Simulation summary

Within r2SCAN+rVV10, CrNaTe2 (#164) is found to have a formation energy of -0.75 eV atom⁻¹. Within HSEsol, AgK2P (#63) is found to have a formation energy of -0.38 eV atom⁻¹. Within r2SCAN+U, As3Co8O16 (#2) is found to have a formation energy of -1.35 eV atom⁻¹. NiSnSr8 (#5) was studied in DFT (r2SCAN), where its formation energy equals -0.07 eV atom⁻¹. NaMoF4 (I41md) was studied in DFT (r2SCAN), where its formation energy equals -2.75 eV atom⁻¹. Fe5NaO8 (#12) was studied in r2SCAN+U, where its formation energy equals -1.53 eV atom⁻¹. AlMn3NiZn (#156) was studied in DFT (r2SCAN), where its formation energy equals -0.21 eV atom⁻¹. Within r2SCAN+rVV10, FIN2Ti2 (#15) is found to have a formation energy of -1.97 eV atom⁻¹. Ca4In2Te5 (#166) was studied in DFT (r2SCAN), where its formation energy equals -1.45 eV atom⁻¹. Within hybrid DFT (HSE06), AlMgO4Sc (#160) is found to have a formation energy of -3.23 eV atom⁻¹. Al3Cu2Hf3Ni (#189) was studied in DFT (r2SCAN), where its formation energy equals -0.55 eV atom⁻¹. Hg2O4Si (#70) was studied in hybrid DFT (HSE06), where its formation energy equals -1.41 eV atom⁻¹.